DFT results

Task: estimate the rev-vdW-DF2 result for CO adsorbed on the Al(CH₃)-precovered (6.8 nm⁻²), Al/Ir-terminated IrAl(110) surface (1.02 nm² cell).
Answer: sum of net atomic Bader charges over the adsorbate -0.39 e, work function change upon adsorption, ΔΦ 0.35 eV and ω_max of the adsorbate (harmonic) 1876 cm-1

Task: estimate the RPBE//r²SCAN+rVV10 result for the reaction O-Zr(NEtMe)3* + H2O → O-Zr(NEtMe)2(OH)* + HNEtMe (co-reactant's ligand exchange; following O-H* + Zr(NEtMe)4 → O-Zr(NEtMe)3* + HNEtMe; the grafted Zr is bonded to one O and one OH of the surface) on amorphous Ta₂O₅ surface bearing 4.7 OH groups per nm² (1.27 nm² cell) (remark: r2SCAN+rVV10 missed its lab check on barriers; a barrierless path may exist; a higher saddle may lie on the way; a lower path may exist; one patch of a glass that a learned potential made; other bonds change too; the saddle covers only a later part of the step; the saddle covers only part of the step).
Answer: reverse reaction barrier relative to the adsorbed product state 0.23 eV

Q: What does HSE06 ΔSCF give for a Si atom (bonded to 1 H at 1.46 Å and 3 O at 1.62 to 1.64 Å; bonded to the added H; 2.0 Å into the amorphous SiO2 from the interface) at interstitial H (charge 0; spin moment 1 μB; 1.8 Å into the amorphous SiO2 from the interface) in a stack of SiO₂ on Si₀.₅Ge₀.₅(001) pseudomorphic to Si (remark: atoms' shifts narrowly missed their lab check; one small model of the interface; the alloy is an ordered stand-in; the mean of any spin-split line; the frozen core made Si's shifts 12% too large in test molecules; includes this model's interface dipole)?
A: The Si 2p XPS peak shift towards higher binding energy from the mean peak position inside defect-free Si₀.₅Ge₀.₅ is 3.27 eV.

Q: What does ωB97M-V with measured sublimation enthalpies and rev-vdW-DF2's formation energy of the solid give for the reaction Mo((CH3)3CN)2(N(CH3)2)2(g) + 2 SiH3CH3(g) → MoSi2(s) + 2 CH3C(CH2)CH3(g) + 2/3 CH2CCH2(g) + 2 CH3NCH2(g) + 20/3 H2(g) + N2(g) (remark: this method missed its lab check)?
A: The reaction enthalpy at 298 K is 2.52 eV.

Q: What does PBEsol ΔSCF on r²SCAN+rVV10 geometries give for a surface O atom (bonded to H and Hf, and to Sn of the adsorbate; level with the adsorbate-free surface's top heavy atom; one of 2 alike) beside reacted Sn(NMe2)4 (turned into C8H25N4Sn (with H from the slab, on Hf and O)) on hydroxylated m-HfO₂(1̄11) with 2.3 terminal OH, 2.3 bridging OH and 2.3 H₂O per nm² (coverage 0.76 per nm²) (remark: its lab check passed, but had no case like this; other products may be lower)?
A: The O 1s binding energy (referenced to the vacuum level of the adsorbate-free surface, calibrated to one measured line) is 536.44 eV and the O 1s core-level shift with respect to the substrate line is 1.55 eV.

Task: estimate the transition-state theory on HSE06-D3(BJ)//r²SCAN+rVV10 with a ωB97M-V cluster correction result for the etch step (*Ge)GeHCl2 → *GeCl + GeHCl(g) (GeHCl leaving) on slab of Ge(111) whose top-layer atoms are each capped with one H (1.25 nm² cell) (remark: r2SCAN+rVV10 missed its lab check on barriers; a lower path may exist; the products lie above the transition state; the saddle may be that of another motion; this method's largest rise lies between other states).
Answer: log₁₀[k(25 °C)/s⁻¹] for the barrier-crossing step -6.7, log₁₀[k(250 °C)/s⁻¹] for the barrier-crossing step 2.1 and log₁₀[k(600 °C)/s⁻¹] for the barrier-crossing step 6.9

Q: What does rev-vdW-DF2 give for the loss of one H atom from adsorbed AlHF to the Al/Ru-terminated RuAl(110) surface, leaving AlF* and H* (remark: this method missed its lab check; the top lies below the separated reactants or products)?
A: The forward activation barrier from the adsorbed reactant is 0.03 eV.

Task: estimate the r2SCAN result for an In atom (bonded to 6 O; 3.88 Å from the defect) at interstitial H (charge -1; as a hydroxyl; nearest metals In at 2.6 Å, In at 2.7 Å, In at 2.8 Å, In at 2.8 Å and In at 2.9 Å) in a-In₂O₃ (remark: not checked against measurements; a learned potential made the glass; metals trap two of the electrons, and in HSE06 such forms are almost never as stable as charge +1; includes a lasting rearrangement of the glass; without the cell's charged background, about 0.2 eV higher per unit of positive charge; with the core hole its sign may differ).
Answer: initial-state In 1s core-level binding energy shift relative to the In average in the defect-free film -0.64 eV and In 1s BE shift (initial state only, same atom, defective minus pristine) -0.09 eV